First-principles data

[DFT (PBEsol)] nickel molybdenum fluoride (NiMoF6) [R-3]: lowest q = 0 optical phonon frequency ν_opt (minus sign if imaginary) = 119.1 cm^-1